Computed values

When SrNb<sub>2</sub>O<sub>4</sub> in Pbcm is calculated with r2SCAN+rVV10, the maximum acousto-optic figure of merit M<sub>2</sub> for longitudinal waves is 7.78 10⁻¹⁵ s³/kg, the highest value of the Brillouin figure n⁷p²/(ρv) is 128.1 10⁻⁹ m² s/kg, the pressure coefficient of the mean refractive index is -3.08 10⁻³ per GPa and the maximum stress-optic coefficient is 11.3 per TPa.
We ran r²SCAN on HfZrIr<sub>2</sub> in Cmcm and found that its shear modulus is 75 GPa and its Young modulus is 201 GPa.
When Ca<sub>3</sub>CdO<sub>4</sub> in Imm2 is calculated with r²SCAN, the mean atomic volume is 16.1 Å^3/atom.
We ran r2SCAN+rVV10 on Zn2SiO4-III in Pnma and found that its K<sub>0</sub> is 83 GPa.
When La<sub>3</sub>GaTe<sub>6</sub> in Cmc2<sub>1</sub> is calculated with r2SCAN+rVV10, the κ<sub>L</sub> along a at room temperature (BTE, r2SCAN) is 1.62 W/(m·K), the lattice thermal conductivity along the b axis at room temperature (BTE, r2SCAN) is 1.34 W/(m·K), the κ<sub>L</sub> along c at room temperature (r2SCAN-BTE) is 1.46 W/(m·K), the phonon MFP at 50% of cumulative κ<sub>L</sub> at room temperature from the Boltzmann transport equation with r2SCAN is 54.2 nm, the r2SCAN-BTE orientationally averaged lattice thermal conductivity at room temperature in the isotopically pure limit is 1.48 W/(m·K) and the Γ<sub>4ph</sub>/Γ<sub>total</sub> of heat-carrying phonons at room temperature (r2SCAN, BTE) is 5.2 %.
When Ga<sub>4</sub>Sb<sub>3</sub>As in R3m is calculated with r2SCAN+rVV10, the net magnetization is 0.00 μB/atom.
When Sr<sub>3</sub>BiO<sub>6</sub> in R-3 is calculated with r²SCAN, the heat of formation is -2.18 eV per atom.
We ran r2SCAN+U on CaTa<sub>4</sub>VO<sub>12</sub> in P1 and found that its heat of formation is -3.14 eV per atom.
We ran r2SCAN+rVV10 on Cu<sub>2</sub>SiTe<sub>2</sub>Se in Cmc2<sub>1</sub> and found that its mean atomic volume is 23.8 Å^3/atom.
When the (211) surface of Sr2SbH in P4/mmm is calculated with r2SCAN+rVV10, the specific surface energy is 0.71 J/m².
We ran r2SCAN, without spin-orbit coupling, over all directions on Ga<sub>4</sub>GeSb<sub>2</sub>Se in I-4 and found that its CBM effective mass is 0.06 m₀.
When InZr2Se4 in P2/m is calculated with r2SCAN+rVV10, the shear modulus is 20 GPa and the Young modulus is 51 GPa.
When Ra2CuScO4 in P4/mmm is calculated with r²SCAN, the calculated density is 7.36 g/cm3, the formation energy with respect to competing phases is -61 meV/atom and the cohesive energy is 5.47 eV per atom.
When Fe<sub>3</sub>Al<sub>2</sub>Ge in P-3m1 is calculated with r²SCAN, the K<sub>0</sub> is 115 GPa.
When HfO<sub>2</sub> (hafnium dioxide) in Pca2<sub>1</sub> is calculated with r2SCAN, static, by perturbation theory, the static-limit second-order nonlinear coefficient d for identical polarisations at the optimum orientation is 6.81 pm/V and the static powder SHG coefficient is 3.80 pm/V.
When Al<sub>2</sub>GeO<sub>5</sub> in Cmcm is calculated with HSE, the calculated energy gap is 6.02 eV.